HSE06-D3(BJ)//r2SCAN+rVV10 gives the reaction Cu(NMe3)2* + Cl* → Cu vacancy + CuCl(NMe3)2(g) at a top Cu atom (originally bonded to 3 Cl) on (110) facet of CuCl (A = 1.60 nm² per surface cell) (remark: not checked against measurements; the whole slab distorted, so it may not be the real surface) a desorption energy (E<sub>des</sub>) of the etch product of 2.36 eV.
ωB97M-V//r2SCAN+rVV10 gives the reaction Zr(CH3COO)2* + 2 F* → Zr vacancy + ZrF2(CH3COO)2(g) at a top Zr atom (originally bonded to 6 F; already out on the surface, 6.4 Å from its lattice site) on fluorinated monoclinic ZrO2(-111), with 18.0 F per nm² (in a rebuilt form of the surface, 1.33 nm² cell) (remark: not checked against measurements; the surface has many rebuilt forms, and lower ones may exist; the surface is metastable, as it has a lower form) a desorption energy (E<sub>des</sub>) of the etch product of 3.91 eV.
ωB97M-V//r2SCAN+rVV10 gives the reaction Ga(HCOO)* + 2 F* → Ga vacancy + GaF2(HCOO)(g) at a top Ga atom (originally bonded to 6 F) on GaF<sub>3</sub>(01-12) surface at a six-coordinate site (A = 2.01 nm² per surface cell) (remark: not checked against measurements; a state may be metastable) a desorption energy (E<sub>des</sub>) of the etch product of 5.09 eV.
rev-vdW-DF2//r2SCAN+rVV10 predicts that the reaction YCl3(NH3)2* + 3 H* (on O) → Y vacancy holding 3 H + YCl3(NH3)2(g) at a top Y atom (originally bonded to 5 O) on (111)-oriented bixbyite Y<sub>2</sub>O<sub>3</sub> with a clean surface (A = 1.94 nm² per surface cell) (remark: not checked against measurements; a state may be metastable) has a desorption energy (E<sub>des</sub>) of the etch product of 5.20 eV.